RPBE//rev-vdW-DF2 predicts that the reaction CH3N* → CH3* + N* on Al/Ir-terminated IrAl(110) (remark: not checked against measurements) has a reaction energy (each species adsorbed separately) of 0.67 eV.

r2SCAN+rVV10//rev-vdW-DF2 predicts that the reaction Ru(Cp)* + O* → Ru(cyclo[CCHCHCHCH])* + OH* on Ru(0001) (remark: this method puts whole depositions too far uphill) has a reaction energy (each species adsorbed separately) of 0.54 eV.

DFT (PBEsol) gives the band of the rock of CH3 bonded to Si (the highest in wavenumber of 3 such; 3 modes per cell) at the reacting site after the step SiMe3(NMe2) → SiMe3* + NMe2* on bare (0001) surface of α-Al2O3 (1.4 nm² cell) (remark: not checked against measurements; the product may have lower forms) an infrared intensity (per cell, field normal to the surface) of 50 km/mol.

harmonic transition-state theory on optB88-vdW//rev-vdW-DF2 predicts that the decomposition of chemisorbed or physisorbed Ti(NH3)Br3 to surface-bound Ti(NH3)Br2 and Br on N/Ti-terminated TiN(100) (remark: the same calculation in rev-vdW-DF2 missed its lab check on barriers) has a log10 of the forward rate constant in s⁻¹ (200 °C) of 5.1, a log10 of the forward rate constant in s⁻¹ (300 °C) of 6.6, a log10 of the forward rate constant in s⁻¹ (400 °C) of 7.6 and a log10 of the backward rate constant in s⁻¹ (300 °C, per site at unit coverages) of 11.3.

r2SCAN meta-GGA predicts that an O atom (bonded to 2 In and 1 Ga at 1.87 to 2.25 Å) in amorphous 2:1:1 indium-gallium-zinc oxide (defect-free, quenched sample 4) (remark: such values missed their lab check; a learned potential made the glass) has a quadrupole coupling C_Q of ¹⁷O of 4.60 MHz and a field-gradient asymmetry η of 0.43.

scalar-relativistic r2SCAN gives an isolated pair of neutral Ga and Rb atoms (lowest electronic state found, head-on collision, by centre-of-mass energy) (remark: not checked against measurements) a distance of closest approach (at 1 eV) of 2.286 Å, a distance of closest approach (at 3 eV) of 2.033 Å, a distance of closest approach (at 10 eV) of 1.694 Å, a distance of closest approach (at 30 eV) of 1.386 Å, a distance of closest approach (at 100 eV) of 1.072 Å and a distance of closest approach (at 300 eV) of 0.823 Å.

rev-vdW-DF2 gives the reaction AlH2(iPr-amd)* → AlH(iPr-amd)* + H* on Al/Co-terminated CoAl(110) (iPr-amd: N,N'-diisopropylacetamidinate) a Al-H distance in the transition state (breaking bond) of 2.33 Å, a magnitude of the transition state's imaginary frequency (rigid slab) of 446 cm-1 and a net Bader charge on the adsorbate in the transition state of 0.45 e.

r2SCAN+rVV10 predicts that monoclinic (P21/c) ZrO2 with Ce on 12.5% of the cation sites (stress-free, one quasi-random Zr28Ce4O64 cell) has a monoclinic angle of 99.0 degrees and a volume per cation site of 36.21 Å³.

PBEsol (partly with r2SCAN force constants) + T-matrix and Boltzmann transport predicts that a cadmium substitutional on gallium in zinc-blende GaAs (charge -1, no free-carrier scattering, 1e20 defects/cm³) (remark: the same calculation in r2SCAN missed its lab check on dopants that give free carriers; the defect's scattering is probably a little low) has a mean phonon-defect scattering rate from the force-constant change alone (0.5 THz) of 0.015 ns⁻¹, a mean phonon-defect scattering rate from the force-constant change alone (1 THz) of 0.36 ns⁻¹, a mean phonon-defect scattering rate from the force-constant change alone (1.5 THz) of 14 ns⁻¹, a mean phonon-defect scattering rate from the force-constant change alone (2 THz) of 50 ns⁻¹, a mean phonon-defect scattering rate from the force-constant change alone (3 THz) of 35 ns⁻¹ and a mean phonon-defect scattering rate from the force-constant change alone (4 THz) of 1.0 ns⁻¹.

DFT (PBEsol) predicts that beryllium-doped wurtzite ZnO (33.3% of cation sites) (stress-free, one quasi-random Zn32Be16O48 cell, uniform polarization reversal through the layered hexagonal structure) (remark: the same calculation in r2SCAN+rVV10 missed its lab check; real films switch at far lower fields) has an intrinsic coercive field from the path's steepest slope (forward) of 27.1 MV/cm and an intrinsic coercive field from the path's steepest slope (backward) of 28.1 MV/cm.

ωB97M-V//ωB97X-D3(BJ) predicts that gaseous NiS (name: nickel monosulfide) (remark: not checked against measurements; the double hybrid and the other functionals disagree; not a one-electron transition, so may not be a spectrum's first strong band) has a vertical electron affinity of 1.86 eV.

PBEsol on r2SCAN+rVV10 geometries gives a t-HfO2 (112) slab in vacuum (P42/nmc, 8 cation layers) (indexed on a 3.6 × 3.6 × 5.2 Å cell, with 3 × (O replaced by 2 F) on each face per 36 Å² cell) (remark: not checked against measurements) an energy of the crystal that it was cut from relative to the bulk monoclinic (P21/c) phase of 134.8 meV per cation.